First-principles data

1. ordered Zr1.5Ti1.5TaN (Fmmm): DFT (r2SCAN) unit-cell parameter a 8.178 Å, lattice constant b 8.748 Å, lattice parameter c 9.087 Å, volumetric mass density 8.248 g/cm^3, mean nearest-neighbour (NN) spacing 2.309 Å
2. IrNi5 (P-62m), +0.75% biaxial strain in the (0001) plane: DFT-PBEsol unit-cell parameter a 4.366 Å, lattice parameter c 4.081 Å, volumetric mass density 11.97 g/cm^3, mean nearest-neighbour (NN) spacing 2.504 Å, shortest Ni–neighbor distance in the first coordination shell 2.502 Å, d_max from Ni to its first coordination shell 2.547 Å
3. FePd2Ag (P4/mmm): DFT-PBEsol unit-cell parameter a 2.764 Å, lattice parameter c 7.524 Å, volumetric mass density 10.88 g/cm^3, mean nearest-neighbour (NN) spacing 2.638 Å
4. CsKInBi (R3m): hybrid DFT (HSE06) unit-cell parameter a 5.382 Å, lattice parameter c 21.76 Å, volumetric mass density 4.526 g/cm^3, mean nearest-neighbour (NN) spacing 3.443 Å, shortest Cs–neighbor distance in the first coordination shell 3.733 Å, d_max from Cs to its first coordination shell 3.941 Å
5. Cu2HgSiS4 (I-42m), at 4 GPa: hybrid DFT (HSE06) unit-cell parameter a 5.397 Å, lattice parameter c 10.21 Å, volumetric mass density 5.405 g/cm^3, mean nearest-neighbour (NN) spacing 2.212 Å, shortest Hg–neighbor distance in the first coordination shell 2.529 Å, d_max from Hg to its first coordination shell 2.529 Å; vs observed: Cu2HgSiS4 (orthorhombic, Pmn21) at ambient pressure: density = 5.2271 g/cm³ (X-ray density)
6. ordered In0.6Sc0.4N (C2/m), +3% uniaxial strain along [001]: DFT (r2SCAN) unit-cell parameter a 10.74 Å, lattice constant b 3.252 Å, lattice parameter c 8.219 Å, volumetric mass density 6.734 g/cm^3, mean nearest-neighbour (NN) spacing 2.290 Å, shortest Sc–neighbor distance in the first coordination shell 2.264 Å
7. NbSi2C3 (P3m1), at 6 GPa: DFT (r2SCAN) unit-cell parameter a 3.126 Å, lattice parameter c 15.98 Å, volumetric mass density 4.546 g/cm^3, mean nearest-neighbour (NN) spacing 1.922 Å
8. ZrPt2Se6 (C2/m), -2.4% biaxial strain in the (001) plane: HSE06+D3 unit-cell parameter a 13.72 Å, lattice constant b 3.631 Å, lattice parameter c 8.439 Å, volumetric mass density 7.851 g/cm^3, mean nearest-neighbour (NN) spacing 2.521 Å, shortest Pt–neighbor distance in the first coordination shell 2.468 Å
9. cubic perovskite samarium nickelate, started as Pm-3m: DFT-PBEsol unit-cell parameter a 3.729 Å, volumetric mass density 8.232 g/cm^3, mean nearest-neighbour (NN) spacing 2.019 Å, d_min(Ni–any atom) 1.865 Å
10. ordered PtS1.5Te0.5 (P3m1): r²SCAN+D3(BJ) unit-cell parameter a 3.669 Å, lattice parameter c 10.30 Å, volumetric mass density 8.487 g/cm^3, mean nearest-neighbour (NN) spacing 2.458 Å
11. germanium(IV) sulfide (GeS2) (P3_121): r²SCAN+D3(BJ) unit-cell parameter a 5.807 Å, lattice parameter c 6.969 Å, volumetric mass density 3.348 g/cm^3, mean nearest-neighbour (NN) spacing 2.225 Å, d_min(Ge–any atom) 2.225 Å; vs observed: GeS2 (orthorhombic, Fdd2): density = 2.94 g/cm³ (single crystal)
12. ordered Ag5Te2Se0.5S0.5 (C2), at 1.5 GPa: DFT (r2SCAN) unit-cell parameter a 4.565 Å, lattice constant b 13.49 Å, lattice parameter c 12.86 Å, volumetric mass density 7.135 g/cm^3, mean nearest-neighbour (NN) spacing 2.615 Å, shortest Te–neighbor distance in the first coordination shell 2.715 Å
13. ordered Hf0.5Zr0.25Ti0.25N (C2/m), +1% uniaxial strain along [100]: DFT (r2SCAN) unit-cell parameter a 10.59 Å, lattice constant b 3.160 Å, lattice parameter c 5.479 Å, volumetric mass density 10.15 g/cm^3, mean nearest-neighbour (NN) spacing 2.207 Å, shortest Zr–neighbor distance in the first coordination shell 2.269 Å
14. TaNbPd (P4/nmm), -4.5% biaxial strain in the (001) plane: DFT (r2SCAN) unit-cell parameter a 3.143 Å, lattice parameter c 9.949 Å, volumetric mass density 12.85 g/cm^3, mean nearest-neighbour (NN) spacing 2.711 Å, shortest Nb–neighbor distance in the first coordination shell 2.778 Å, d_max from Nb to its first coordination shell 3.437 Å
15. Fe3Co2Ni7 (C2): DFT-PBEsol unit-cell parameter a 8.507 Å, lattice constant b 4.945 Å, lattice parameter c 6.035 Å, volumetric mass density 9.107 g/cm^3, mean nearest-neighbour (NN) spacing 2.449 Å, ∠(a, c) of the conventional cell 90.50 degrees
16. Zr3As4 (I-43d): DFT (r2SCAN) unit-cell parameter a 8.167 Å, volumetric mass density 6.990 g/cm^3, mean nearest-neighbour (NN) spacing 2.788 Å, shortest As–neighbor distance in the first coordination shell 2.788 Å, d_max from As to its first coordination shell 3.078 Å
17. Y2Fe17C3 (R-3m): DFT-PBE unit-cell parameter a 8.610 Å, lattice parameter c 12.49 Å
18. TiNi2Pt (P4/mmm), -3% biaxial strain in the (001) plane: DFT (r2SCAN) unit-cell parameter a 3.599 Å, lattice parameter c 3.803 Å, volumetric mass density 12.14 g/cm^3, mean nearest-neighbour (NN) spacing 2.545 Å, shortest Ti–neighbor distance in the first coordination shell 2.545 Å, d_max from Ti to its first coordination shell 2.618 Å
19. TaNbO5 (Pm): DFT (r2SCAN) unit-cell parameter a 3.842 Å, lattice constant b 3.858 Å, lattice parameter c 6.798 Å, volumetric mass density 6.067 g/cm^3, mean nearest-neighbour (NN) spacing 1.925 Å, ∠(a, c) of the conventional cell 106.0 degrees
20. rhenium triboride (ReB3) (R-3m), -1.5% biaxial strain in the (0001) plane: DFT (r2SCAN) unit-cell parameter a 5.098 Å, lattice parameter c 9.532 Å, volumetric mass density 10.15 g/cm^3, mean nearest-neighbour (NN) spacing 1.817 Å, shortest B–neighbor distance in the first coordination shell 1.678 Å, d_max from B to its first coordination shell 1.742 Å
21. vanadium monotelluride (VTe) (Cmcm): DFT-PBEsol unit-cell parameter a 4.196 Å, lattice constant b 7.202 Å, lattice parameter c 5.472 Å, volumetric mass density 7.171 g/cm^3, mean nearest-neighbour (NN) spacing 2.754 Å
22. TaPd9Ga2 (P4/mmm): DFT (r2SCAN) unit-cell parameter a 3.908 Å, lattice parameter c 11.68 Å, volumetric mass density 11.90 g/cm^3, mean nearest-neighbour (NN) spacing 2.727 Å
23. FeCo10Ni (Pmm2), at 15 GPa: DFT-PBEsol unit-cell parameter a 2.412 Å, lattice constant b 11.75 Å, lattice parameter c 4.180 Å, volumetric mass density 9.866 g/cm^3, mean nearest-neighbour (NN) spacing 2.393 Å, shortest Co–neighbor distance in the first coordination shell 2.385 Å
24. NaHgPbSb (F-43m): DFT (r2SCAN) unit-cell parameter a 7.696 Å, volumetric mass density 8.050 g/cm^3, mean nearest-neighbour (NN) spacing 3.333 Å